According to DFT-r2SCAN, C_O + H near the interface of amorphous Al2O3 on amorphous InGaZnO4 (3.5 Å deep in a-InGaZnO4, measured from interface 2) (remark: one site in one model; a metastable level in HSE06; the glass itself may hold the carrier; includes a wider rearrangement of the stack; an unsure charge correction; the same calculation in HSE06 missed its lab check) has a defect level (+4/+3) above E_V of a-InGaZnO4 of 0.56 eV and a defect level (+2/+1) above E_V of a-InGaZnO4 of 1.42 eV.